First-principles data

rock-salt SrS, uniaxially strained by +1% along [001] by WC -> hole mass (harmonic mean over directions) 0.495 m_e, energy relative to the unstrained cell 1.022 meV/atom, uniaxial stress, positive in tension 1.182 GPa
Al3As2Sb in P3m1, No. 156, +1% biaxial (0001) strain at constant perpendicular cell length by r2SCAN -> hole mass (harmonic mean over directions) 0.298 m_e, energy relative to the unstrained cell 2.535 meV/atom, mean in-plane stress, positive in tension 1.600 GPa
W3MoO12 in I4mm, -0.8% uniaxial strain along [001] by rev-vdW-DF2 (remark: doubtful) -> hole mass (harmonic mean over directions) 1.608 m_e
WMoTe4, ultrathin sheet by PBE -> hole mass (harmonic mean over directions) 0.542 m_e